First-principles data

gold gallium selenide (AuGaSe2) in R-3m, rhombohedral by r2SCAN (remark: doubtful: the gap is so narrow that the bands may be inverted) => hole conductivity effective mass (directional harmonic mean) 0.464 m_e
corundum-type In2O3 in R-3c, -3% uniaxial strain along [1-100] by BLYP (remark: doubtful) => hole conductivity effective mass (directional harmonic mean) 1.408 m_e
molybdenum vanadium rhenium sulfide (Mo2VReS8) in Imm2, orthorhombic, +2.4% biaxial strain in the (010) plane, other dimensions held by optB88-vdW (remark: doubtful: the gap is so narrow that the bands may be inverted) => hole conductivity effective mass (directional harmonic mean) 0.781 m_e
hexagonal La2O3, -1% uniaxial strain along [11-20] by PBEsol (remark: doubtful) => hole conductivity effective mass (directional harmonic mean) 1.441 m_e
Br1 Cl3 Ga1 Na1 in Cm, monoclinic, -2.4% uniaxial strain along [010] by r2SCAN (remark: doubtful) => hole conductivity effective mass (directional harmonic mean) 2.021 m_e
O2 P1 in Im-3, cubic by LDA => hole conductivity effective mass (directional harmonic mean) 2.977 m_e
Li2InBS4 in I-4 by r2SCAN (remark: doubtful) => hole conductivity effective mass (directional harmonic mean) 0.749 m_e
C5H7N11O6 in P-1, triclinic by r²SCAN+D4 (remark: doubtful) => hole conductivity effective mass (directional harmonic mean) 4.980 m_e
monoclinic Ga2S3 in Cc, +1.2% biaxial strain in the (001) plane by PBEsol => hole conductivity effective mass (directional harmonic mean) 0.698 m_e, strain energy E_s 0.891 meV per atom, mean in-plane stress (negative in compression) 0.768 GPa
francium gold bromide (Fr4AuBr3) in Cmmm, orthorhombic by PBEsol => hole conductivity effective mass (directional harmonic mean) 1.204 m_e, Hill-averaged shear modulus G_H 5.21 GPa, aggregate Young's modulus Y (VRH) 13.62 GPa, median energy of optical transitions 7.590 eV, Poisson's ratio from the Hill-averaged bulk and shear moduli 0.307
wolframite InTaO4, -1% biaxial strain in the (010) plane by r2SCAN => hole conductivity effective mass (directional harmonic mean) 2.031 m_e, median energy of optical transitions 8.447 eV, strain energy E_s 2.566 meV per atom, mean in-plane stress (negative in compression) -3.085 GPa
sodium calcium antimonide (NaCaSb) in F-43m, cubic by r2SCAN => hole conductivity effective mass (directional harmonic mean) 1.825 m_e, median energy of optical transitions 3.957 eV